First-principles data

Cs₂GeI₄ (100) surface (space group I4/mmm), slab thickness = 5.8 Å
functional: HSE06
average nearest-neighbor distance: 3.162 Å
distance between the top and bottom atomic planes of the slab: 3.490 Å
minimum nearest-neighbour distance: 2.785 Å

BaCaLa (space group P4/nmm), (100) surface, 5.9 Å film
functional: r2SCAN
average nearest-neighbor distance: 3.675 Å
distance between the top and bottom atomic planes of the slab: 4.280 Å
minimum nearest-neighbour distance: 3.275 Å

SmTlTe₂ (11-20) surface (space group R-3m), slab thickness = 4.5 Å
functional: PBEsol
average nearest-neighbor distance: 3.050 Å
distance between the top and bottom atomic planes of the slab: 2.280 Å
minimum nearest-neighbour distance: 3.017 Å

PdAu₄Al (010) surface (space group Amm2), slab thickness = 6.0 Å
functional: PBEsol
average nearest-neighbor distance: 2.673 Å
distance between the top and bottom atomic planes of the slab: 4.275 Å
minimum nearest-neighbour distance: 2.591 Å

VSCl (space group C2/m), sheet, 1 layer
functional: r2SCAN+D3(BJ)
average nearest-neighbor distance: 2.352 Å
thickness d from the bottommost to the topmost atom: 2.922 Å
cell parameter a: 3.465 Å
lattice parameter b: 5.885 Å

Y2NiF8 (space group C2/m), (001) surface, 8.6 Å film
functional: HSE06
average nearest-neighbor distance: 2.061 Å
distance between the top and bottom atomic planes of the slab: 7.300 Å
minimum nearest-neighbour distance: 1.929 Å

ScGaAl (001) surface (space group Pnma), slab thickness = 7.9 Å
functional: r2SCAN
average nearest-neighbor distance: 2.650 Å
distance between the top and bottom atomic planes of the slab: 6.640 Å
minimum nearest-neighbour distance: 2.548 Å

InSb5Se4Te5 (space group Cm), sheet, 2 layers
functional: r2SCAN+D3(BJ)
average nearest-neighbor distance: 2.871 Å
thickness d from the bottommost to the topmost atom: 17.60 Å
mean spacing of neighbouring layers: 10.19 Å

IrRh₂In₄, thin (10-11)-oriented layer, around 8 Å in thickness, indices relative to the ordered structure's axes, outermost In exchanged for Pb
functional: PBEsol
average nearest-neighbor distance: 2.655 Å
thickness d from the bottommost to the topmost atom: 7.310 Å
minimum distance d_min from a substitution site to any atom in the rest of the slab: 2.680 Å

YGa3 (space group R-3m), (0001) surface, 9.2 Å film
functional: r2SCAN
average nearest-neighbor distance: 2.781 Å
distance between the top and bottom atomic planes of the slab: 6.806 Å
minimum nearest-neighbour distance: 2.670 Å

YCoAl2, (001) film, about 14 Å thick, with Ga for the outermost Al
functional: PBEsol
average nearest-neighbor distance: 2.483 Å
thickness d from the bottommost to the topmost atom: 12.85 Å
minimum distance d_min from a substitution site to any atom in the rest of the slab: 2.363 Å

ordered Mg₀.₂Hg₀.₆Zn₀.₂Te (11-20) surface (space group R3m), slab thickness = 6.8 Å
functional: HSE06
average nearest-neighbor distance: 2.731 Å
distance between the top and bottom atomic planes of the slab: 5.073 Å
minimum nearest-neighbour distance: 2.597 Å